Computed values

When Gd2Pd4Si3Ge (Amm2) is calculated with SevenNet-0 (machine-learned potential), the K0 is 122 GPa. We ran PET-OMat-S (machine-learned potential) on HfZr2N (R-3m) and found that its K0 is 118 GPa. When trigonal Nd2Al2SiGe3 (P3m1, #156) is calculated with MACE-MPA-0 (machine-learned potential), the K0 is 68 GPa. When orthorhombic MoAl3Cu2 (Imm2, #44) is calculated with PET-OMat-S (machine-learned potential), the K0 is 132 GPa. We ran DFT (PBEsol) on orthorhombic TiTa5NiPt (Pmm2, #25) and found that its K0 is 221 GPa. When CaSnSe2 (P4/mmm) is calculated with DFT (r2SCAN), the K0 is 53 GPa. When orthorhombic Pd2CuAl (Pmmm, #47) is calculated with DFT (r2SCAN), the K0 is 174 GPa. We ran MACE-MPA-0 (machine-learned potential) on NaAg3ZrSeS3 (R3m) and found that its K0 is 32 GPa. When orthorhombic Mg2ZnNiO4 (Cmmm, #65) is calculated with DFT (r2SCAN) (remark: not the ground state), the K0 is 185 GPa. When orthorhombic La2WN4 (Fddd, #70) is calculated with PET-MAD-S 1.6+D3(BJ) (machine-learned potential), the K0 is 126 GPa. We ran PET-MAD-S 1.6 (machine-learned potential) on rhombohedral SrIrRh2Ga4 (R-3m, #166) and found that its K0 is 101 GPa. We ran SevenNet-l3i5 (machine-learned potential) on rhombohedral KIrS2 (R3m, #160) and found that its K0 is 64 GPa.